Calculated properties

When a near-interface Ga dangling bond with three N back-bonds at SiO2 on both polar faces of GaN (0.7 Å into the GaN from interface 1, the Ga face, (0001), of GaN against SiO2, total charge 0, reaction: Ga• + H2S → Ga-SH + H) is calculated with DFT-HSE06 (remark: one path at one site in one model; the dangling bond's spin starts on another atom; a route with other bond changes is lower; the released atom ends up bonded, not free; not checked against measurements), the transition-state energy relative to the isolated neutral dangling bond and gas-phase H2S is 1.93 eV.